DFT results

Sn5SSe2Te2 in Imm2, no. 44, lattice fixed to that of Ge5SSe2Te2 / revPBE / electronic density of states near the Fermi level (within about 0.2 eV) 0.102 states/eV per atom
MoN in I4/mmm, no. 139 / PBE+D3(BJ) / electronic density of states near the Fermi level (within about 0.2 eV) 0.477 states/eV per atom / ΔE relative to the NiAs-type structure 313.7 meV/atom